Within DFT-HSE06, the complex formed by a vacant O site and substitutional F on the O site (Va_O–F_O) in α-quartz silicon dioxide (charge 0, spin 1/2, about C1 symmetry, nucleus: O with 2 Si at 1.61 to 1.62 Å, 3.41 Å from the atom with the most spin) is found to have a ¹⁷O principal hyperfine coupling constant (smallest in magnitude) of -30.5 MHz, an intermediate-magnitude principal value of the ¹⁷O hyperfine tensor of -30.9 MHz, a ¹⁷O HFC principal value Aii (greatest in magnitude) of -37.9 MHz and a core contribution to the ¹⁷O Fermi contact term of 1.13 MHz.

The complex formed by a vacant Al site and substitutional F on the O site (Va_Al–F_O) in α-aluminium oxide (charge -1, spin 1/2, about C1 symmetry, nucleus: O with 3 Al at 1.76 to 1.84 Å, 3.13 Å from the atom with the most spin) was studied in DFT-HSE06, where its ¹⁷O principal hyperfine coupling constant (smallest in magnitude) equals -0.57 MHz, its intermediate-magnitude principal value of the ¹⁷O hyperfine tensor equals -0.63 MHz, its ¹⁷O HFC principal value Aii (greatest in magnitude) equals -12.0 MHz and its core contribution to the ¹⁷O Fermi contact term equals 2.95 MHz.

Co in an interstitial position (Co_i) in m-hafnium dioxide (charge +2, spin 1/2, about Ci symmetry, nucleus: O with 1 Co at 1.87 Å and 3 Hf at 2.14 to 2.19 Å, 1.87 Å from the atom with the most spin, mean of 2 alike) was studied in DFT-HSE06, where its ¹⁷O principal hyperfine coupling constant (smallest in magnitude) equals -0.43 MHz, its intermediate-magnitude principal value of the ¹⁷O hyperfine tensor equals 4.65 MHz, its ¹⁷O HFC principal value Aii (greatest in magnitude) equals -5.88 MHz and its core contribution to the ¹⁷O Fermi contact term equals -1.40 MHz.

Within DFT-HSE06, a Zr self-interstitial (Zr_i) in m-zirconium oxide (charge +1, spin 1/2, about C1 symmetry, nucleus: O with 4 Zr at 2.14 to 2.24 Å, 2.16 Å from the atom with the most spin) is found to have a ¹⁷O principal hyperfine coupling constant (smallest in magnitude) of 3.87 MHz, an intermediate-magnitude principal value of the ¹⁷O hyperfine tensor of -5.53 MHz, a ¹⁷O HFC principal value Aii (greatest in magnitude) of 8.11 MHz and a core contribution to the ¹⁷O Fermi contact term of 0.53 MHz.

Within DFT-HSE06, a vacancy of O next to a vacancy of O in HfZrO4 (Pc) (polar orthorhombic phase, Hf and Zr in alternate (001) planes, charge +1, spin 1/2, on the O site with 1 Hf and 2 Zr at a mean 2.11 Å and the O site with 2 Hf and 2 Zr at a mean 2.19 Å, about C1 symmetry, nucleus: O with 2 Hf at 2.06 to 2.11 Å and 1 Zr at 2.11 Å, 3.29 Å from the atom with the most spin) is found to have a ¹⁷O principal hyperfine coupling constant (smallest in magnitude) of -2.80 MHz, an intermediate-magnitude principal value of the ¹⁷O hyperfine tensor of -3.04 MHz, a ¹⁷O HFC principal value Aii (greatest in magnitude) of -14.0 MHz and a core contribution to the ¹⁷O Fermi contact term of 2.83 MHz.

Within DFT-HSE06, the complex formed by a vacant Zn site and substitutional N on the O site (Va_Zn–N_O) in zincite (zinc(II) oxide) (charge +1, spin 1, about C1 symmetry, nucleus: O with 4 Zn at 1.93 to 1.99 Å, 3.38 Å from the atom with the most spin) is found to have a ¹⁷O principal hyperfine coupling constant (smallest in magnitude) of -1.94 MHz, an intermediate-magnitude principal value of the ¹⁷O hyperfine tensor of -2.04 MHz, a ¹⁷O HFC principal value Aii (greatest in magnitude) of -5.64 MHz and a core contribution to the ¹⁷O Fermi contact term of 0.86 MHz.

Within DFT-HSE06, substitutional Al on the Ti site (Al_Ti) in anatase titania (No. 141) (charge +1, spin 1, about Cs symmetry, nucleus: O with 3 Ti at 1.92 to 2.00 Å, 2.78 Å from the atom with the most spin, mean of 2 alike) (remark: a lower, rearranged state exists) is found to have a ¹⁷O principal hyperfine coupling constant (smallest in magnitude) of -0.62 MHz, an intermediate-magnitude principal value of the ¹⁷O hyperfine tensor of -0.70 MHz, a ¹⁷O HFC principal value Aii (greatest in magnitude) of -8.91 MHz and a core contribution to the ¹⁷O Fermi contact term of 2.24 MHz.